Simulation summary

| formula | system | method | remark | ⁷¹Ga NMR quadrupolar coupling parameter C_Q [MHz] | electric-field-gradient (EFG) asymmetry η |
|---|---|---|---|---|---|
| InGaZnO4 in a low-density amorphous state at 5.53 g/cm³ | Ga atom (bonded to 4 O; 3.27 Å from the defect) at interstitial H (charge +1; as a hydroxyl; nearest metals Ga at 2.4 Å, In at 2.7 Å, Ga at 2.8 Å, Zn at 2.9 Å and Ga at 2.9 Å) | DFT (r2SCAN) | such values missed their lab check; a learned potential made the glass | -11.2 | 0.77 |